Simulation summary

Si2Zr3 (No. 127); r2SCAN; density: 5.85 g/cm3; E_hull (compound itself excluded from the hull): -27 meV per atom; cohesive energy of the solid: 6.20 eV atom⁻¹; DOS at EF: 0.76 per eV per atom [observed: density = 5.88 g/cm³ (U3Si2 type)]
Hf8NO32Sn7 (No. 69); r2SCANh; net spin moment: 0.02 μB/atom
AsCa (No. 189); HSE06; calculated minimum vertical gap between the valence and conduction bands: 1.60 eV; calculated Eg (with SOC): 0.28 eV
Cd4SeTe3 (No. 25); r2SCAN with spin-orbit coupling; conduction-band-edge spin splitting calculated with r²SCAN: 0.000 meV; r2SCAN k-linear spin-splitting coefficient at the CBM: 0.04 eV Å; relative weight of the Rashba component in the r2SCAN conduction-band-edge spin texture: 0.00 %; valley splitting energy at the top of the valence band with the r2SCAN meta-GGA: 0.000 meV
Ag2SiTe4Zn (No. 82); r2SCAN+rVV10; density: 5.80 g/cm3; E_hull (compound itself excluded from the hull): 1 meV per atom; cohesive energy of the solid: 3.05 eV atom⁻¹
InO4Ru (No. 109), (100) facet; r2SCAN; E_surf: 0.87 J/m²
NiO6SrTe (No. 149); r2SCAN+U+rVV10; K0: 116 GPa
Ni2SnTi (No. 225), (210) facet, NSP calculation; r2SCAN; work function: 4.29 eV